Simulation summary

crystal & space group & system & experimental value & method & result \\
\hline
tetragonal Pb$_{2}$RuNbO$_{6}$ & No. 123 & - & - & r2SCAN & electronic density of states near the Fermi level (within about 0.2 eV) 0.222 states/eV per atom; spin polarization near the Fermi level -83.87 %; maximum local spin moment 0.845 μ_B \\
cubic Ni$_{7}$Au & No. 225 & - & - & PBEsol & electronic density of states near the Fermi level (within about 0.2 eV) 1.680 states/eV per atom; spin polarization near the Fermi level -80.37 %; isotropic shear modulus μ (Hill approximation) 92.48 GPa; aggregate Young's modulus Y (VRH) 243.3 GPa; elastic modulus C$_{11}$ 295.7 GPa; elastic modulus C$_{12}$ 181.7 GPa \\
cubic bismuth iron oxide & - & - & BiFeO3 (perovskite, R3c): ordered moment = 3.7 μB (for Fe, neutron diffraction) & LAK & electronic density of states near the Fermi level (within about 0.2 eV) 0.197 states/eV per atom; spin polarization near the Fermi level 4.92 %; maximum local spin moment 4.196 μ_B \\
C15 Laves phase TaV$_{2}$ & - & +1.6% uniaxial deformation along [111] & - & LDA & electronic density of states near the Fermi level (within about 0.2 eV) 1.266 states/eV per atom \\